zinc-blende GaP, Ge_P center, net spin 1 μB at charge 0 and 0 μB at charge -1 by hybrid DFT (HSE06) (remark: from an extrapolated curve; such values missed their lab check) → relaxation energy (charge 0, from the geometry of charge -1) 0.15 eV, Huang Rhys factor (charge 0, from the geometry of charge -1) 7.3
splitting of MoO(CH2CHCH2)* into co-products MoO* and CH2CHCH2* on the (111) face of molybdenum by harmonic transition-state theory on optB88-vdW//rev-vdW-DF2 (remark: the same calculation in rev-vdW-DF2 missed its lab check on barriers; DFT didn't follow the whole path) → log10 of the forward rate constant in s⁻¹ (200 °C) 8.2, log10 of the forward rate constant in s⁻¹ (300 °C) 9.2, log10 of the forward rate constant in s⁻¹ (400 °C) 9.9, log10 of the backward rate constant in s⁻¹ (300 °C, per site at unit coverages) 9.4
clean Ru(0001), band of the antisymmetric N-C stretch of CH3 bonded to N (mixed with the rock of CH3 bonded to N; the lower in wavenumber of 2 such; 2 modes per cell) at the reacting site after the step Ta(NMe2)5 → Ta(NMe2)4* + NMe2*, 1.0 nm² cell by rev-vdW-DF2 (remark: the product may have lower forms) → mean length of the stretching bonds 1.472 Å
hexagonal GaN, F_N–Zn_Ga complex, charge 0, spin 1/2, about C1 symmetry, nucleus: Zn with 3 N at 1.96 to 1.98 Å and 1 F at 2.20 Å, part of the defect, 3.43 Å from the atom with the most spin by r²SCAN on HSE06 geometries (remark: this charge is never the stable one; the isotropic part lacks core polarization) → isotropic ⁶⁷Zn hyperfine coupling a 2.62 MHz, axial ⁶⁷Zn hyperfine coupling b (A∥ = a + 2b) 1.24 MHz
the reaction Ta(N(CH3)2)5(NH3)* → Ta(N(CH3)2)4(NH3)* + N(CH3)2* on N-terminated ε-TaN(10-11) by optB88-vdW//rev-vdW-DF2 (remark: the same calculation in rev-vdW-DF2 missed its lab check) → activation barrier from the adsorbed reactant 0.00 eV
monoclinic hafnia, Tc-on-Hf substitution, charge -2, spin 1/2, about C1 symmetry, nucleus: O with 2 Hf at 1.98 to 2.08 Å and 1 Tc at 2.08 Å, 2.08 Å from the atom with the most spin by PBEsol on HSE06 geometries → isotropic ¹⁷O hyperfine coupling a 0.88 MHz, axial ¹⁷O hyperfine coupling b (A∥ = a + 2b) -3.11 MHz, quadrupole coupling eQVzz/h of ¹⁷O -1.90 MHz, net spin on the atom (in its Voronoi cell) 0.028 electrons
tetragonal O3SrTi in I4/mcm, Hg_Ti center, charge -1, spin 1/2, about C1 symmetry, nucleus: O with 1 Ti at 1.78 Å, 1 Hg at 2.24 Å and 3 Sr at 2.47 to 2.99 Å, 2.24 Å from the atom with the most spin by hybrid DFT (HSE06) (remark: this charge is never the stable one; some of the distortion may be the host's own) → net p spin on the atom (in its PAW sphere) -0.005 electrons
HfO4Zr in Pc, C_O–H_i complex, on the O site with 2 Hf + 1 Zr neighbours at a mean 2.11 Å, net spin 1 μB at charge +2 and 0 μB at charge +1, in a metastable form at charge +1 by DD-r²SCAN (remark: it has rearranged away from the named sites; one charge is never the lowest (negative U); such values missed their lab check) → relaxation energy (charge +2, from the geometry of charge +1) 1.13 eV, Huang Rhys factor (charge +2, from the geometry of charge +1) 24, effective phonon energy (charge +2, along the +2/+1 configuration coordinate) 42 meV, relaxation energy (charge +1, from the geometry of charge +2) 1.12 eV, Huang Rhys factor (charge +1, from the geometry of charge +2) 25, effective phonon energy (charge +1, along the +2/+1 configuration coordinate) 38 meV
aqueous-phase reaction of F⁻ with SiH2(SiH3)-SiH3 (Si cluster model) that breaks the Si-Si bond, no further explicit waters, etchant at 1 mol/L, associative path by PBE0-D3(BJ)/SMD//B3LYP-D4 (remark: this method missed its lab check; no saddle was found, so a constrained structure stands in for it; with so few waters the separated reactants lie too high, so the etchant seems too reactive) → Gibbs energy of the first transition state relative to the separated reactants (Si-F forms, 25 °C) 7.9 kJ/mol, Gibbs energy of the second transition state relative to the separated reactants (Si-Si breaks, 25 °C) 37.3 kJ/mol
BN in F-43m, nitrogen recoil atom, bonded to 4 B, 184-atom cell at 0 K, kicked about 3° off [100], 52° from pointing at a bonded neighbour, on a line that passes 0.2 Å from the N atom 3.6 Å ahead, one trajectory after a recoil of 29.7 eV by r²SCAN molecular dynamics → potential energy over the perfect crystal's (at 26.95 fs) 24.34 eV, potential energy over the perfect crystal's (at 39.63 fs) 22.59 eV, potential energy over the perfect crystal's (at 58.65 fs) 22.39 eV, potential energy over the perfect crystal's (at 87.87 fs) 21.83 eV, potential energy over the perfect crystal's (at 131.21 fs) 21.59 eV
non-crystalline TiO2, one triplet O2 molecule, at one cell's lowest site, centred 2.49 Å from the nearest atom of the undisturbed glass, closest contact O to O 2.69 Å, at rest by r²SCAN+rVV10 (remark: a learned potential made the glass; the search can miss sites where the gas takes an electron or reacts) → Bader charge of the molecule -0.05 e, share of the free molecule's spin that stays on it 0.98, bond length in the molecule 1.225 Å, largest displacement of an atom of the glass 0.19 Å, strain energy of the glass 0.10 eV
organosilicate glass (SiCOH) with one methyl group to three Si (modelled as Si30C10O55H30), reaction Si-CH3 + HBr → Si-Br + CH4 of one molecule with one Si-CH3 bond, at one 1.84 Å bond picked for a low transition state, with the attacked Si bonded to 3 O and 1 C, and the leaving C to 3 H and 1 Si at angles of 111°, 111° and 111° to the bond by rev-vdW-DF2 on r²SCAN+rVV10 geometries (remark: not checked against measurements; the glass is a bond-switching model) → energy of the molecule beside the bond before it reacts (relative to the free gas and the empty glass) -0.37 eV
TeZn in F-43m, Sb_Zn center, net spin 0 μB at charge +1 and 1 μB at charge 0 by DFT (r2SCAN) (remark: other motions may carry the capture; one vibration describes it poorly; such barriers missed their lab check, and real ones can be far lower) → Marcus capture barrier (hole capture at charge 0) 0.07 eV
bixbyite O3Y2, Si_Y center, on the Y site with 6 O neighbours at a mean 2.28 Å, net spin 0 μB at charge +1 and 1 μB at charge 0 by DFT (r2SCAN) (remark: one charge is never the lowest (negative U); this method missed its lab check) → transition level above valence band (+1/0) 4.15 eV, transition level below conduction band (+1/0) 0.52 eV
aluminum substituted for silicon at the coincidence interface between silicon-terminated CoSi2(111) and nitrogen-terminated WC-structured TaN(0001), substituting for Si 3.6 Å from the interface plane, one solute atom per 0.86 nm², matched at 7:12 surface cells, rotated by 10.9°, TaN strained by -2.2% and -2.2% by DFT (r2SCAN) (remark: not checked against measurements; an idealized interface, with no sites tried inside the TaN; a lower structure may exist; the clean interface may be only metastable) → segregation energy from a substitutional site in bulk CoSi2 (negative if bound) -0.34 eV
bare hexagonal La2O3(0001), O atom (bonded to C, and to La of the surface; accepting an H bond from O) of intact adsorbed hexafluoroacetylacetone (enol), coverage 0.83 per nm² by r²SCAN+rVV10 → bond length O-C 1.29 Å, bond length O-La (to the surface) 2.55 Å, hydrogen-bond length from H to its acceptor (accepted from O) 1.66 Å, height above the adsorbate-free surface's top heavy atom 1.8 Å
a-SiO2 with F at an areal density of 4.1 × 10¹⁴ cm⁻², etch step (*O)3SiF + CF4(g) → (*O)2SiF2 + *OCF3 (CF4 breaking the Si-O back bond), at the Si that starts bonded to F at 1.56, O at 1.61, O at 1.62 and O at 1.64 Å, whose 1.64 Å bond breaks, 1.45 nm² cell by RPBE//r²SCAN+rVV10 (remark: not checked against measurements; one patch of a glass that a learned potential made; one site of one small amorphous model; the surface is metastable, as it has a lower form) → adsorption energy before reaction (negative if bound) 0.23 eV, reaction energy (from the separated reactants to the product) -0.86 eV
aqueous-phase [Zr(C6H6NO6)(OH)(H2O)3], dodecahedral, singlet, ligand bound by 1 amine N and 3 carboxyl O; ligand, in any protonation state: nitrilotriacetate by B3LYP-D4/C-PCM with no outer waters → highest harmonic wavenumber 3846 cm-1
dissociative ionization of gaseous SeH(NiPr2) by electron impact to give SeH, rearranged NiPr2⁺ and 2 outgoing electrons by PBE0-D3(BJ)//ωB97X-D3(BJ) (remark: not checked against measurements) → thermochemical threshold energy at 0 K 6.53 eV
reaction 3 Mo(C6H6)2(g) + SiHCl3(g) + H2(g) → Mo3Si(s) + 6 C6H6(g) + 3 HCl(g) by RPBE//rev-vdW-DF2 (remark: this method missed its lab check, putting depositions too far uphill) → electronic reaction energy -4.60 eV, reaction free energy with each gas at 1 bar (200 °C) -7.55 eV, reaction free energy with each gas at 1 bar (300 °C) -8.16 eV, reaction free energy with each gas at 1 bar (400 °C) -8.77 eV
amorphous In-Zn oxide (In:Zn = 2:1), O atom (bonded to 3 In at 2.00 to 2.11 Å), defect-free, quenched sample 7 by LAK on r²SCAN geometries (remark: such values missed their lab check; a learned potential made the glass) → quadrupole coupling C_Q of ¹⁷O 4.22 MHz
rearranged form of amorphous Al2O3 with F, one impact of a neutral 25 eV Ar atom, incident along the normal, aimed at a point 0.1 Å from the middle of the widest gap between the top atoms, on a line that passes 0.39 Å from Al 1.4 Å below the top and 1.55 Å from O 0.9 Å below the top, slab at 0 K, at the moment of the greatest force on the projectile by r²SCAN molecular dynamics (remark: one trajectory, not a mean; a learned potential made the glass) → force on the projectile 45.4 eV/Å, distance from the projectile to the nearest Al atom 1.52 Å, depth of the projectile (below the host's highest atom, negative above it) -0.01 Å, kinetic energy of the projectile 7.91 eV
uncoated wurtzite-phase ZnO (10-10), ordered monolayer of the amine C6H7N (R-NH2 → RNH2*, R = phenyl), 2.39 molecules per nm², 2 per cell by r²SCAN+rVV10 on rev-vdW-DF2 geometries (remark: this kind of calculation missed its lab check; such changes were mostly too negative) → change in work function on coating (the step in the vacuum level, with no band bending) -1.56 eV
β-Si3N4(0001) surface terminated with 6.0 NH2 and 6.0 NH per nm², band of the antisymmetric C-H stretch of CH3 bonded to O (4 modes per cell) at the reacting site after the step N-H* + SiPh(OMe)3 → N-SiPh(OMe)2* + MeOH, 1.5 nm² cell by DFT (PBEsol) (remark: such values missed their lab check in r2SCAN+rVV10; the product may have lower forms) → harmonic wavenumber (intensity-weighted mean) 2992 cm-1